Simulation summary

Q: What does TPSS give for FeAlGe (I4mm, #107)?
A: The net spin moment is 0.33 μB per atom.

Q: What does DFT (PBEsol) give for L12 Pd3Sn (Pm-3m) (-3% biaxial strain in the (111) plane)?
A: The reflectivity at 589 nm is 67.41 %, the real part of the complex refractive index at 589 nm is 3.541, the imaginary refractive index (589 nm) is 4.779, the real part of the complex refractive index at 193 nm is 1.606 and the imaginary refractive index (193 nm) is 1.785.

Q: What does DFT-LDA give for Li₄CrFe₃O₈ (P2/m, #10) ((001) plane strained biaxially by -0.8%)?
A: The net spin moment is 0.88 μB per atom.

Q: What does HSE06 hybrid DFT give for BiCrCl₆ (C2, #5) (parallel spins)?
A: The maximum local spin moment is 2.783 Bohr magnetons.

Task: estimate the rMS-RPBEl result for Sc₃Pd₂In₄ (P-6, #174).
Answer: mean atomic volume 20.6 Å^3/atom

Task: estimate the HISS result for CsTlIn₂ICl₃ (P1, #1) (P1-ordered, unlike-pair fraction 45%).
Answer: computed energy gap 3.22 eV

Q: What does r2SCAN meta-GGA give for CaOs₄Sb₁₂ (Im-3, #204) (with the lattice vectors of CaFe₄Sb₁₂)?
A: The average DOS within approximately ±0.4 eV of the Fermi level is 0.612 states/eV per atom.

Q: What does MACE-MPA-0 (machine-learned potential) give for Pt₅Cu (P-62m, #189) (+1.8% [0001]/[1-100] shear strain)?
A: The energy relative to the unstrained structure is 0.441 meV/atom and the shear stress is 0.516 GPa.

Q: What does HSE06+D3(BJ) give for C₃₀H₃₆Br₂N₂O₄ (P-1, #2) (at 1 gigapascals)?
A: The me* is 2.87 m_e.

Task: estimate the r2SCAN+D3(BJ) result for IrSnTe₄ (P2/m, #10).
Answer: average Te-site bond length (3 nearest neighbors) 2.814 Å

Q: What does PET-MAD-S 1.6 (machine-learned potential) give for Ta5Pd2 (I4/mmm)?
A: The lowest q = 0 optical phonon frequency ν_opt (minus sign if imaginary) is 65.38 1/cm.

Task: estimate the r2SCAN+rVV10 result for C₃₂H₃₄N₂O₂Se₂ (P-1, #2).
Answer: me* 2.65 m_e

Task: estimate the r2SCAN meta-GGA result for Ti₂FeCu (P4/mmm, #123).
Answer: elastic constant C13 139.6 GPa, elastic constant C33 213.0 GPa, elastic constant C44 59.54 GPa, νH 0.342, longitudinal sound speed in the polycrystalline material 6.163 km/s and aggregate shear-wave velocity VS 3.022 km/s

Task: estimate the HSE06 hybrid DFT result for HgSb₂SeSCl₂ (Cm, #8).
Answer: mean atomic volume 31.1 Å^3/atom

Task: estimate the rVV10 result for C10H6Te2 (P-1) (-3.6% biaxial strain in the (001) plane).
Answer: me* 1.30 m_e

Task: estimate the r2SCAN meta-GGA result for LaFeSnN (P4/nmm, #129) (AFM, alternating (100) planes).
Answer: crystallographic density Dx 7.210 g/cc and ⟨dNN⟩ 2.320 Å